Calculated properties

outward N diffusion at the (111) facet of ferromagnetic Ni, 2.1 N nm⁻², initial state: lowest-energy site 2.15–4.3 Å deep, final state: lowest-energy site ≤ 2.15 Å deep / r²SCAN+rVV10 + harmonic transition-state theory on rescaled rev-vdW-DF2 geometries and vibrations (remark: the same calculation in rev-vdW-DF2 missed its lab check) / log10 of the rate constant in s⁻¹ (200 °C): -5.6 / log10 of the rate constant in s⁻¹ (300 °C): -2.3 / log10 of the rate constant in s⁻¹ (400 °C): -0.1
F migration (inward) at RuAl(100) (Al termination), most weakly bound F adatom at a coverage of 9.8 atoms/nm² (7 per cell), the rest remaining adsorbed, from its most stable surface site to its most stable subsurface site within 2.15 Å of the surface / r²SCAN+rVV10 + harmonic transition-state theory on rescaled rev-vdW-DF2 geometries and vibrations (remark: not checked against measurements; rough, as the saddle is mainly a motion of other atoms; the saddle leads to a state with another adatom moved) / log10 of the rate constant in s⁻¹ (200 °C): -14.9 / log10 of the rate constant in s⁻¹ (300 °C): -10.1 / log10 of the rate constant in s⁻¹ (400 °C): -6.8
F migration (inward) at ScSi(010) (Sc termination), axes c < a < b, the most weakly bound atom of an adsorbed layer of 10.3 F atoms/nm² (6 per cell), with the others left on the surface, from its most stable site up to 2.15 Å deep to that 2.15 to 4.3 Å deep / r²SCAN+rVV10 + harmonic transition-state theory on rescaled rev-vdW-DF2 geometries and vibrations (remark: not checked against measurements; metastable, as a structure with another adatom moved lies lower; a whole plane shifted sideways, so it may depend on the slab's size; a lower minimum on the outer side makes the barrier from there higher; the saddle leads to a state with a displaced host atom; the saddle leads to a state with another adatom moved) / log10 of the rate constant in s⁻¹ (200 °C): -1.0 / log10 of the rate constant in s⁻¹ (300 °C): 1.4 / log10 of the rate constant in s⁻¹ (400 °C): 3.0
inward diffusion of O at the Cu(111) surface, the most weakly bound atom of an adsorbed layer of 5.9 O atoms/nm² (3 per cell), with the others left on the surface, from its most stable site up to 2.15 Å deep to that 2.15 to 4.3 Å deep / rev-vdW-DF2 + harmonic transition-state theory (remark: not checked against measurements; a host atom moved far off its site; the saddle leads to a state with another adatom moved) / log10 of the rate constant in s⁻¹ (200 °C): 0.3 / log10 of the rate constant in s⁻¹ (300 °C): 2.4 / log10 of the rate constant in s⁻¹ (400 °C): 3.9